First-principles data

According to r²SCAN+rVV10, antipolar Pbca-HfO2 with 12.5% of the host cations replaced by aluminum and 6.25% by tungsten (0 GPa, Hf26Al4W2O64 quasirandom supercell, single configuration) has a CN_eff(Al) of 5.2, a mean Al bond length of 1.957 Å, a CN_eff(Hf) of 6.8, a mean Hf bond length of 2.126 Å, a CN_eff(W) of 6.1 and a mean W bond length of 1.953 Å.
At the r²SCAN+rVV10 on r²SCAN geometries level, (101) cleavage of ZrAl3 in I4/mmm (D023 structure, with a stepped cut in a cell of 8.00 × 9.06 Å at 77°) (remark: not checked against measurements) shows a work of cleavage into two relaxed surfaces with the energetically most favourable structure found at the r2SCAN level of 3.95 J/m^2.
According to PBEsol on HSE06 geometries, a substitutional Os impurity at the Al site (Os_Al) in alpha-Al2O3 in R-3c (charge +2, spin 3/2, about C3 symmetry, nucleus: Al with 6 O at 1.82 to 2.03 Å, 3.6 Å from the atom with the most spin, mean of 3 alike) has a quadrupole coupling constant C_Q(²⁷Al) of 3.65 MHz and a Voronoi spin population of the atom of 0.006 electrons.
At the HSE06 level, an interstitial F atom complexed with a Si-on-C antisite (F_i–Si_C) in 4H-SiC (4H polytype, charge 0, spin 1/2, on the hexagonal site of C, about Cs symmetry, nucleus: Si with 3 C at 1.84 to 1.91 Å, 1 F at 2.07 Å and 1 Si at 2.22 Å, 2.22 Å from the atom with the most spin) (remark: this charge is never the stable one; the isotropic part lacks core polarization) shows a ²⁹Si A-tensor principal component of least magnitude of -32.4 MHz, a ²⁹Si principal hyperfine coupling constant (intermediate in magnitude) of -32.4 MHz and a ²⁹Si A-tensor eigenvalue of greatest magnitude of -75.3 MHz.
At the DD-PBE0 on HSE06 geometries level, Y on Hf's site next to a vacancy of O in HfSiO4 in I41/amd (charge 0, spin 1/2, about Cs symmetry, nucleus: Si with 3 O at 1.61 to 1.62 Å, with the most spin) (remark: this charge is never the stable one) shows a Voronoi spin population of the atom of 0.555 electrons.
At the PBEsol ΔSCF on r²SCAN+rVV10 geometries level, a C atom (in C4H13N2Si; bonded to 2 H, N and C; one of 2 alike) of the adsorbed product of the step N-SiH2(NEt2)* + NH2 → N-SiH(NH2)(NEt2)* + H (earlier: SiH2(NEt2)2 binds at N-H and loses NEt2 as HNEt2) on NH2- and NH-covered beta-phase Si3N4(0001) (6.0 and 6.0 per nm², respectively) (surface coverage 0.67 nm⁻²) (remark: not checked against measurements; the product may have lower forms) shows a shift in C 1s binding energy relative to C bonded to 2 H, N and C in gas-phase SiH2(NEt2)2 (BDEAS) of -1.25 eV.
At the PBEsol level, the band of the twist of CH2 bonded to C and N (mixed with the rock of CH3 bonded to C; the lower in wavenumber of 2 such; one mode per cell) at the reacting site before the step (O)2Hf(NEtMe)2* + H2O → (O)2Hf(NEtMe)(OH)* + HNEtMe (earlier: Hf(NEtMe)4 binds at O-H and loses NEtMe as HNEtMe, then the grafted group loses NEtMe as HNEtMe to another O-H) on amorphous SiO2 surface with 4.1 OH groups per nm² (1.5 nm² supercell) (remark: such values missed their lab check in r2SCAN+rVV10; one small patch, and a learned potential made the glass) shows a harmonic normal-mode frequency of 1226 cm^-1.
According to harmonic transition-state theory on optB88-vdW//rev-vdW-DF2, CH3CH(CH3)OH(ads) → CH3CH(CH2)OH(ads) + H(ads) on Ru(0001) at a PhEt precoverage of 1.3 nm⁻² (1.59 nm² cell, PhEt: ethylbenzene) (remark: the same calculation in rev-vdW-DF2 missed its lab check on clean surfaces' barriers; may be too fast, as any rise to the separated fragments isn't counted) has a log10 k_fwd (s⁻¹) at 200 °C of 4.7, a log10 k_fwd (s⁻¹) at 300 °C of 6.1 and a log10 k_fwd (s⁻¹) at 400 °C of 7.0.
At the r2SCAN level, one additional F atom incorporated in an amorphous Ru70Ta30 matrix (in one cell, at the most stable site, with nearby atoms Ta 2.16, Ta 2.20, Ta 2.24, Ru 2.29 Å away) (remark: a most stable site has a host atom moved to another place, and a lower one may have been missed; a learned potential made the glass) shows a lowest of the three normal-mode frequencies of fluorine in a rigid host of 244 cm^-1, a F vibrational frequency (host atoms fixed, middle of three modes) of 286 cm^-1 and a ν_max of the three F modes (host fixed) of 362 cm^-1.
According to PBE0-D3(BJ)//ωB97X-D3(BJ), the reactant complex of the gas-phase abstraction Rh(EtCp)(chd) + OH → Rh(cyclo[CH2CHCHCHCHCH])(EtCp) + H2O (doublet; chd: 1,3-cyclohexadiene) (remark: not checked against measurements) has a ΔH(298 K) relative to separated reactants of -123.6 kJ mol⁻¹.
At the r²SCAN+rVV10 level, AlN:Mg,Zr (16.7 and 16.7 cat%, respectively), layered hexagonal structure with the layers fixed flat (lattice-matched in plane to wurtzite (0001), biaxially strained by -3%, one SQS supercell (Al32Mg8Zr8N48)) shows a CN_eff(N) of 3.2 and a mean N bond length of 1.830 Å.
At the PBEsol (partly with r²SCAN force constants) + T-matrix and Boltzmann transport level, a substitutional Ba impurity at the Ga site (Ba_Ga) in beta-Ga2O3 in C2/m (Ga lattice site with tetrahedral coordination, defect charge -1, mean over crystal directions, ignoring scattering by mobile carriers) (remark: the same calculation in r2SCAN missed its lab check on dopants that give free carriers; the defect's scattering is probably a little low) shows a defect density required to reduce the lattice thermal conductivity by 10% at room temperature of 9.2e+18 cm^-3 and a defect density required to reduce the lattice thermal conductivity by 50% at room temperature of 1.8e+20 cm^-3.